Simulation summary

[LDA] GeBi₂Te₄ (R3m, #160): G_Hill = 27.08 GPa, E_VRH = 66.85 GPa, elastic stiffness coefficient c11 = 84.84 GPa, elastic stiffness coefficient c12 = 21.45 GPa, elastic stiffness coefficient c13 = 28.60 GPa, elastic stiffness coefficient c33 = 55.39 GPa